compound & symmetry & case & functional & remark & result \\
\hline
non-crystalline Ta2O5 carrying 4.7 OH per nm² of surface & - & surface O atom (bonded to 2 H and Ta; donating an H bond to Cl; 2.0 Å below the adsorbate-free surface's top heavy atom) beside the adsorbed product of the step O-H* + TaCl5 → O-TaCl4* + HCl, coverage 0.79 per nm² & HSE06 ΔSCF on r²SCAN+rVV10 geometries & its lab check passed, but had no case like this; one small patch, and a learned potential made the glass; the surface is metastable, as it has a lower form; the product may have lower forms & core-level O 1s binding energy (from the vacuum level of the adsorbate-free surface, calibrated to one measured line) 538.64 eV; core-level O 1s binding-energy shift (relative to the substrate's own line) 3.32 eV \\
SiMe3(NMe2) adsorbed on GaN(10-10), with one NH2 on each top Ga and one H on each top N & - & coverage 1.01 per nm², intact & r²SCAN+rVV10 & - & net Bader charge on the adsorbate 0.00 e; vacuum level shift on adsorption -0.18 eV \\
solid Zn2(C17H32N3)2(Et)2 (C17H32N3 has SMILES CCN(CC)C(=NC1CCCCC1)[N-]C1CCCCC1) & - & molecular crystal, space group P-1 & PBE0-D4//rev-vdW-DF2 & the same calculation in rev-vdW-DF2 missed its lab check on differences between like compounds; melting and decomposition are ignored; this method overstates metal-organics' vapor pressures, on average over tenfold; a very soft mode may overstate the entropy and pressure & log10 of the vapor pressure in Pa (25 °C) -3.9; log10 of the vapor pressure in Pa (125 °C) 2.4; log10 of the vapor pressure in Pa (175 °C) 4.4; log10 of the vapor pressure in Pa (225 °C) 6.1; sublimation temperature at a vapor pressure of 1 Torr 393 K \\
amorphous In-Zn oxide (In:Zn = 1:2) & - & Zn atom (with a share of the trapped electrons; neighbours O at 1.94, 1.97 and 2.12 Å; nearest metal In at 2.64 Å; 4.17 Å from the defect) at interstitial H (charge -1; as a hydroxyl; nearest metals Zn at 2.2 Å, Zn at 2.4 Å, Zn at 2.5 Å, In at 2.7 Å and In at 2.7 Å) & LAK ΔSCF on r²SCAN geometries & not checked against measurements; a learned potential made the glass; metals trap two of the electrons, and in HSE06 such forms are almost never as stable as charge +1; includes a lasting rearrangement of the glass; without the cell's charged background, about 0.2 eV higher per unit of positive charge & core-level Zn 2p binding-energy shift (relative to its element's mean in the defect-free film) 0.25 eV \\
gas-phase ligand exchange Mo((CH3)3CN)2(N(CH3)2)2 + BH3 → MoH((CH3)3CN)2(N(CH3)2) + BH2N(CH3)2 & - & - & PBE0-D3(BJ)//ωB97X-D3(BJ) & not checked against measurements & transition-state enthalpy at 298 K (relative to the separated reactants, singlet path, step 2 of 2) -113.0 kJ/mol \\
Al(iPr-amd)(CH3)2 adsorbed on Co(0001) & - & iPr-amd: N,N'-diisopropylacetamidinate & optB88-vdW//rev-vdW-DF2 & the same calculation in rev-vdW-DF2 missed its lab check on binding energies; some starts fell apart, so it may be short-lived & harmonic free energy of adsorption at 10 Pa (200 °C) 0.14 eV; harmonic free energy of adsorption at 10 Pa (300 °C) 0.43 eV; harmonic free energy of adsorption at 10 Pa (400 °C) 0.73 eV \\
rutile TiO2 & P42/mnm & Pt on Ti's site, charge 0 & r2SCAN & such values missed their lab check, which had only other elements & initial-state Ti 2p binding-energy shift from the perfect crystal (mean over 2 atoms 3.0 Å from the defect's centre) -0.05 eV; initial-state Ti 2p binding-energy shift from the perfect crystal (mean over 2 atoms 3.6 Å from the defect's centre) -0.07 eV \\
gaseous CdF & - & name: cadmium monofluoride & G0W0@ωB97X-D3(BJ)//ωB97X-D3(BJ) & not checked against measurements & binding energy of occupied level 1 (counted from the highest, with levels of like energy grouped) 8.9 eV; binding energy of occupied level 2 (counted from the highest, with levels of like energy grouped) 12.2 eV; binding energy of occupied level 3 (counted from the highest, with levels of like energy grouped) 12.2 eV; binding energy of occupied level 4 (counted from the highest, with levels of like energy grouped) 13.0 eV; binding energy of occupied level 5 (counted from the highest, with levels of like energy grouped) 18.8 eV; binding energy of occupied level 6 (counted from the highest, with levels of like energy grouped) 19.0 eV \\
Ge(100)-(2×1), with one H on each dimer atom, after replacing 4.7 H per nm² by F & - & reaction H(surface) + HF(g) → F(surface) + H2(g), 1.28 nm² cell & RPBE//r²SCAN+rVV10 & r2SCAN+rVV10 missed its lab check on metals & mean reaction energy (from zero up to this coverage) -0.23 eV; mean reaction energy (from 3.1 per nm² up to this coverage) -0.14 eV \\
a-In–Ga–Zn–O with cation ratio In:Ga:Zn = 5:1:6 & - & O atom (bonded to 2 In and 2 Zn; 3.05 Å from the defect) at interstitial H (charge -1; as a hydroxyl; nearest metals In at 2.6 Å, In at 2.6 Å, In at 2.6 Å, Ga at 2.7 Å and Zn at 2.9 Å) & r2SCAN & such values missed their lab check; a learned potential made the glass; it may ionize in a larger cell; metals trap two of the electrons, and in HSE06 such forms are almost never as stable as charge +1; includes a lasting rearrangement of the glass & quadrupole coupling C_Q of ¹⁷O 2.79 MHz; field-gradient asymmetry η 0.84 \\
aqueous [Ce(C7H5O2)(H2O)7]²⁺ ion & - & capped square antiprismatic, doublet, ligand bound by 2 carboxyl O; ligand, in any protonation state: benzoate & ωB97M-V/SMD//B3LYP-D4 with no outer waters & - & intrinsic atomic orbital charge on Ce 1.47 e; intrinsic atomic orbital charge on the benzoate ligand -0.59 e; mean intrinsic atomic orbital charge per water ligand 0.16 e; intrinsic atomic orbital charge on the most positive H 0.429 e; spin population on Ce 1.01 \\
a single Sn adatom on monolayer 1T-HfS2 & - & - & rev-vdW-DF2 & the same calculation in r2SCAN+rVV10 missed its lab check on metal adatoms & adsorption energy from the free atom (negative if bound) -2.325 eV \\
MgZnO2 & Pmc21 & Si on O's site, an ordered alloy, on the 2a site with 2 Mg + 2 Zn neighbours at a mean 1.98 Å & HSE06 & the host's gap may be too narrow & transition level above valence band (+4/+3) 2.46 eV; transition level below conduction band (+4/+3) 1.40 eV; transition level above valence band (+3/+2) 2.93 eV; transition level below conduction band (+3/+2) 0.93 eV \\
O-site N with added H close to the a-Al2O3/a-InGa3Zn2O8 interface & - & 0.2 Å into the amorphous InGa3Zn2O8 from interface 1 & TASK & one site in one model; a metastable level in HSE06; the glass itself may hold the carrier; the passivant doesn't stay bonded at the defect; includes a wider rearrangement of the stack; its depth differs with its charge; the same calculation in HSE06 missed its lab check & transition level above valence band of amorphous InGa3Zn2O8 (+2/+1) 0.33 eV \\
GaAs & F-43m & interstitial Zn at the Ga core of the perfect 60° dislocation, Burgers vector 1/2⟨110⟩, line along ⟨110⟩, glide plane (111), core structure: glide set, with a 5/7 ring and a single period, one defect per 16.0 Å of line & HSE06 on r²SCAN geometries & the same calculation in r2SCAN missed its lab check in Si; the core shifts or is rebuilt, so it depends on the defects' spacing & binding energy to the dislocation (positive if they attract, Fermi level 0.17 eV above the valence band) 0.29 eV; binding energy to the dislocation (positive if they attract, Fermi level 1.08 eV above the valence band) 2.13 eV \\
monoclinic HfO2 & P21/c & Al on Hf's site next to Lu on Hf's site, charge -1, spin 1/2, about C1 symmetry, nucleus: O with 3 Hf at 2.04 to 2.13 Å, 4.92 Å from the atom with the most spin & HSE06 & this charge is never the stable one; the sign means little, as η is near 1 & quadrupole coupling eQVzz/h of ¹⁷O -0.67 MHz; field-gradient asymmetry η 0.97 \\
zinc blende ZnTe & - & interstitial hydrogen neighboring substitutional chlorine on the tellurium site, in its lowest form at each charge & HSE06 & the pair may not be bound; not checked against measurements & transition level above valence band (+2/0) 0.47 eV; pressure coefficient of the transition level's height above the valence band (+2/0) -103 meV/GPa; pressure coefficient of the transition level's depth below the conduction band (+2/0) 212 meV/GPa \\
cobalt silicide (CoSi) & P213 & interstitial boron, most stable site, B next to 3 Si and 4 Co, B taken from α-rhombohedral B & r2SCAN & not checked against measurements & solution energy (without zero-point energy) 2.96 eV \\
product-side complex in the gas-phase protolytic ligand exchange MoH3Cl2 + H2 → MoH4Cl + HCl & - & doublet & PW6B95-D3(BJ)//ωB97X-D3(BJ) & not checked against measurements & enthalpy at 298 K relative to the separated reactants 114.0 kJ/mol \\
the reaction Sc(N(CH3)2)3* → Sc(N(CH3)2)2* + N(CH3)2* on Al/Sc-terminated Al3Sc(111) precovered with 10.3 H per nm² & - & 2.03 nm² cell & optB88-vdW//rev-vdW-DF2 & the same calculation in rev-vdW-DF2 missed its lab check on clean surfaces' barriers; the surface itself rearranges & activation barrier from the adsorbed reactant 1.06 eV \\
*TiCl4 + *SiI3 → *TiCl3 + *SiClI3 on the mixed Si/Ti-terminated Ti5Si3(0001) surface & - & - & harmonic transition-state theory on optB88-vdW//rev-vdW-DF2 & the same calculation in rev-vdW-DF2 missed its lab check on barriers; the program warned about an electronic state; close to its periodic image, so may depend on the cell's size; a much lower path may exist; the path's real top is probably higher; only an estimate, as no saddle converged & log10 of the forward rate constant in s⁻¹ (200 °C, per site at unit coverages) -11.1; log10 of the forward rate constant in s⁻¹ (300 °C, per site at unit coverages) -6.9; log10 of the forward rate constant in s⁻¹ (400 °C, per site at unit coverages) -4.0 \\
interstitial H in non-crystalline In-Hf oxide of metal ratio In:Hf = 5:1 & - & 155-atom sample no. 4, Fermi level at the conduction band minimum, against ½H2 & HSE06 (relaxed in HSE06) & a learned potential made the glass; not checked against measurements & formation energy at the most stable site (charge +1) -1.17 eV; formation energy at the most stable site (charge -1, counting only the hydride at -1) 0.71 eV \\
(101)-oriented alpha-cristobalite SiO2 with 4.9 Q3 Si-OH surface sites per nm² & - & band of the Si-O stretch of OH bonded to Si (mixed with the motion of the slab's own bonds; the lower in wavenumber of 2 such; one mode per cell) at the reacting site before the step Al-O-H* + Hf(NMe2)4 → Al-O-Hf(NMe2)3* + HNMe2 (earlier: AlMe3 monomer binds at O-H and loses Me as CH4, then H2O replaces the grafted group's Me with OH, releasing CH4 (twice)), 1.6 nm² cell & PBEsol & such values missed their lab check in r2SCAN+rVV10 & harmonic wavenumber 891 cm-1 \\
fluorinated wurtzite ZnO(10-10), with 11.9 F per nm² & - & Al atom (in C2H6Al; bonded to 2 C, and to F and O of the surface) of reacted AlMe2Cl (split into C2H6Al (on F, O and Zn) and Cl (on Zn)), coverage 0.75 per nm² & HSE06 ΔSCF on r²SCAN+rVV10 geometries & not checked against measurements; the surface is metastable, as it has a lower form; other products may be lower & core-level Al 2p3/2 binding-energy shift (relative to Al bonded to 2 C and Cl in gaseous AlMe2Cl) -0.38 eV \\